DFT results

Q³ α-cristobalite SiO2(101) surface (4.9 SiOH nm⁻²), band of the O-H stretch of weakly hydrogen-bonded OH bonded to Si (the lower in wavenumber of 2 such; one mode per cell) at the reacting site after the step O-H* + HfCl4 → O-HfCl3* + HCl, cell covering 1.6 square nanometres by rev-vdW-DF2 (remark: not checked against measurements; the product may have lower forms) → infrared intensity I_⊥ (per cell, field perpendicular to the surface plane) 120 km/mol
otherwise hydrogen-saturated 2×1 silicon (001) surface, band of the antisymmetric Si-H stretch of SiH3 bonded to Ge (2 modes per cell) at the reacting site after the step SiH3CH3(g) → SiH3* + CH3* (at the two atoms of one dimer (bare Ge and bare Ge)), cell covering 2.4 square nanometres by r2SCAN+rVV10 (remark: not checked against measurements; this method's intensities are noisy on Si and Ge, and weak ones by twofold or more; the product may have lower forms) → infrared intensity I_⊥ (per cell, field perpendicular to the surface plane) 0.3 km/mol